DFT results

* CaPtAs (space group P-6m2): WC density of states within about 0.2 eV of the Fermi level 0.455 states/eV per atom
* Eu2Ag2Al (space group Immm): HISS density of states within about 0.2 eV of the Fermi level 0.443 states/eV per atom, spin polarisation near the Fermi level -9.32 %, largest spin moment on one atom 7.028 μB
* ZnNi2In (space group P63/mmc): PBEsol density of states within about 0.2 eV of the Fermi level 0.561 states/eV per atom, shear modulus (Hill average) 57.11 GPa, Young's modulus (Hill average) 150.8 GPa, elastic constant C11 223.1 GPa, elastic constant C12 108.6 GPa, elastic constant C13 92.77 GPa
* LaZnAl (space group Imm2), -1% biaxial strain in the (001) plane: PBEsol density of states within about 0.2 eV of the Fermi level 0.542 states/eV per atom, energy relative to the unstrained cell 1.718 meV/atom, mean in-plane stress, positive in tension -1.152 GPa
* Hf2ZnGa (space group P4/mmm): r2SCAN density of states within about 0.2 eV of the Fermi level 0.696 states/eV per atom, mean Fermi velocity 3.840 10⁵ m/s, Drude plasma energy (mean over directions) 4.427 eV, Drude plasma energy (in the basal plane) 5.033 eV, Drude plasma energy (along c) 2.850 eV, resistivity times mean free path, ρλ (mean over directions) 11.46 10⁻¹⁶ Ω m²
* Ti5Zr (space group P-62m), on the lattice of Ti5Ta: PBEsol density of states within about 0.2 eV of the Fermi level 1.108 states/eV per atom
* In3SeS (space group P2/m): LDA density of states within about 0.2 eV of the Fermi level 0.282 states/eV per atom
* Pb2TeSe4S2 (space group C2): r2SCAN density of states within about 0.2 eV of the Fermi level 0.435 states/eV per atom
* ordered W0.5Mo0.5Pt2 (space group P4/mmm), +2.4% uniaxial strain along [001], other dimensions held: TPSS density of states within about 0.2 eV of the Fermi level 0.692 states/eV per atom, energy relative to the unstrained cell 11.19 meV/atom, uniaxial stress, positive in tension 9.678 GPa
* PtCd3 (space group Pmmm): HISS density of states within about 0.2 eV of the Fermi level 0.243 states/eV per atom, mean Fermi velocity 13.10 10⁵ m/s
* SnSi6C (space group P3m1): r2SCAN density of states within about 0.2 eV of the Fermi level 0.139 states/eV per atom
* L21 MnCo2Al, -0.8% biaxial strain in the (001) plane: r²SCAN+SOC density of states within about 0.2 eV of the Fermi level 0.550 states/eV per atom, largest spin moment on one atom 2.930 μB, largest orbital moment on one atom, in size 0.012 μB
* LaAuCu4 (space group F-43m): PBEsol density of states within about 0.2 eV of the Fermi level 0.489 states/eV per atom, shear modulus (Hill average) 37.16 GPa, Young's modulus (Hill average) 101.3 GPa, elastic constant C11 172.9 GPa, elastic constant C12 98.18 GPa, elastic constant C44 37.04 GPa
* Na2TiCrS4 (space group P2/m): r²SCAN+SOC density of states within about 0.2 eV of the Fermi level 0.358 states/eV per atom, largest spin moment on one atom 3.194 μB, largest orbital moment on one atom, in size 0.019 μB
* SnGeSi (space group P-3m1), +3% biaxial strain in the (0001) plane: rSCAN density of states within about 0.2 eV of the Fermi level 0.042 states/eV per atom
* HfMoGa (space group Imma): r2SCAN density of states within about 0.2 eV of the Fermi level 0.648 states/eV per atom, Drude plasma energy (mean over directions) 4.344 eV, resistivity times mean free path, ρλ (mean over directions) 12.54 10⁻¹⁶ Ω m²
* TaAlN (space group P4/nmm): TPSS density of states within about 0.2 eV of the Fermi level 0.364 states/eV per atom
* HfPt5Al (space group P4/mmm): HSE12s density of states within about 0.2 eV of the Fermi level 0.213 states/eV per atom
* Ca3Mg3In2 (space group P-62m): WC (remark: doubtful) density of states within about 0.2 eV of the Fermi level 0.548 states/eV per atom
* Gd3ScO (space group Pm-3m), at 6 GPa: HISS (remark: not the ground state) density of states within about 0.2 eV of the Fermi level 0.417 states/eV per atom, spin polarisation near the Fermi level 21.05 %, largest spin moment on one atom 7.243 μB
* Mg2Ni4AsP3 (space group Amm2), +1.8% shear strain between [100] and [001]: r2SCAN density of states within about 0.2 eV of the Fermi level 0.423 states/eV per atom, energy relative to the unstrained cell 0.429 meV/atom, shear stress 0.573 GPa
* TaMoW6 (space group Cmmm): LDA density of states within about 0.2 eV of the Fermi level 0.440 states/eV per atom
* MoV2TaC4 (space group Pmm2): PBEsol density of states within about 0.2 eV of the Fermi level 0.477 states/eV per atom, shear modulus (Hill average) 217.2 GPa, Young's modulus (Hill average) 535.3 GPa, Poisson's ratio (Hill average) 0.232, longitudinal speed of sound in a polycrystal 8.259 km/s, transverse speed of sound in a polycrystal 4.879 km/s
* PdNiIn2 (space group Fm-3m): LDA density of states within about 0.2 eV of the Fermi level 0.374 states/eV per atom, mean Fermi velocity 9.140 10⁵ m/s
* Hf2GaC (space group R3m): PBEsol density of states within about 0.2 eV of the Fermi level 0.273 states/eV per atom, mean Fermi velocity 5.868 10⁵ m/s
* Ba2Ni3 (space group P-3m1): OFR2 (remark: doubtful) density of states within about 0.2 eV of the Fermi level 0.955 states/eV per atom
* ZrNiCdAl (space group P-6m2), on the lattice of ZrNiAuAl: LDA density of states within about 0.2 eV of the Fermi level 0.453 states/eV per atom
* Sc2Ru3Ir (space group R-3m), on the lattice of Sc2Fe3Ir: AM05 density of states within about 0.2 eV of the Fermi level 0.740 states/eV per atom
* Ti2VNi (space group P4/mmm): vdW-DF-cx density of states within about 0.2 eV of the Fermi level 1.114 states/eV per atom, mean Fermi velocity 3.010 10⁵ m/s
* Mg2ScSn (space group P4/mmm), at 6 GPa: BEEF-vdW density of states within about 0.2 eV of the Fermi level 0.365 states/eV per atom, mean Fermi velocity 6.409 10⁵ m/s
* Ba2Cd3Ge (space group R-3m): HSE06 density of states within about 0.2 eV of the Fermi level 0.574 states/eV per atom, shear modulus (Hill average) 18.69 GPa, Young's modulus (Hill average) 47.64 GPa, elastic constant C11 64.08 GPa, elastic constant C12 24.42 GPa, elastic constant C13 22.86 GPa
* La3SnO (space group Pm-3m), -0.8% biaxial strain in the (001) plane: AM05 density of states within about 0.2 eV of the Fermi level 0.943 states/eV per atom, energy relative to the unstrained cell 1.734 meV/atom, mean in-plane stress, positive in tension -1.320 GPa